[r2SCAN+rVV10] non-crystalline GeS2, one Ne atom, at one cell's lowest site, centred 3.22 Å from the nearest atom of the undisturbed glass, closest contact Ne to S 3.23 Å, at rest (remark: a learned potential made the glass; a lower site may be missing): net Bader charge of the neon atom = -0.02 e, largest shift in position of a host atom = 0.02 Å, distortion energy of the glass matrix = 0.00 eV
[r2SCAN+rVV10] non-crystalline Al2SiO5, one Ne atom, at one cell's lowest site, centred 2.62 Å from the nearest atom of the undisturbed glass, closest contact Ne to O 2.66 Å, at rest (remark: a learned potential made the glass): net Bader charge of the neon atom = -0.03 e, largest shift in position of a host atom = 0.04 Å, distortion energy of the glass matrix = 0.01 eV